Computed values

Crystal	Space group	System	Method	Remark	Result	measured
AlInP$_2$	Pmm2	-	LAK	-	calculated largest eigenvalue gap in the neighborhood of the Fermi level 2.207 eV; calculated energy separation between the highest filled and lowest empty states 2.207 eV	Al0.5In0.5P (alloy, F-43m): smallest direct gap 2.61 eV (film, 6e+17 carriers per cm³, p-type cladding layer in laser structure, photoreflectance)
ZnCsBr$_3$	C2/m	(001) surface, 11.6 Å thin film	PET-MAD-S 1.6 (machine-learned potential)	-	E$_{surf}$ 0.08 J/m2	-
SnCdNa$_2$Te$_4$	I$\bar{4}$	Pb on the Sn site, on 1 of 4 sublattice sites	RS-DDH	-	calculated largest eigenvalue gap in the neighborhood of the Fermi level 1.564 eV; calculated energy separation between the highest filled and lowest empty states 1.564 eV	-
In$_7$Pd$_2$Ca	I4/mmm	neutral In on the Pd site, simulation box of 30 atoms	TM	-	mean density of states in a window of roughly ±0.4 eV centred on E$_F$ 0.357 states/eV per atom	-
Ti2Rh5Si	Pbam	neutral Si-on-Rh antisite (next to 6 Rh, 2 Si and 4 Ti), 32-atom cell, from the pure elements	DFT (LDA)	doubtful: it includes the strain energy of another functional's geometry	ΔE$_f$ 0.69 eV	-
Ir$_5$VNb$_4$	P4/mmm	(110) surface, 6.0 Å thin film	DFT (r2SCAN)	-	vacuum work function 4.54 eV	-
Mg3CdHgSeTe4	P1	-	PET-OMat-S+D3(BJ) (machine-learned potential)	-	volume per atom 32.2 Å³ per atom	-
Bi2O2Se	I4/mmm	Ag substituting for Bi, 1 in 10	DFT (r2SCAN)	-	a 3.888 Å; c-axis length 12.87 Å; average of the 4 shortest interatomic distances from the doping site 2.604 Å; volume change per atom 4.484 %	-
TiZr$_2$S$_4$Se$_2$	Cm	neutral S monovacancy (site 4 of 4), simulation box of 36 atoms	DFT (r2SCAN)	-	total spin magnetic moment of the cell 2 Bohr magnetons; largest local magnetic moment (spin contribution) 0.537 Bohr magnetons	-
KCuO2	Cmcm	(100) surface, 6.7 Å film	r²SCAN+D3(BJ)-ATM	-	conduction band minimum below the vacuum level 3.63 eV	-
In$_3$Pd$_{12}$W	P4/mmm	neutral Pd monovacancy (site 5 of 5), supercell size: 32 atoms, reference: pure elements	optB86b-vdW	doubtful: it includes the strain energy of another functional's geometry	ΔE$_f$ 1.26 eV	-
Ti3S	Cmcm	-	DFT (LDA)	doubtful: it includes the strain energy of another functional's geometry	formation energy per atom -1.00 eV/atom	-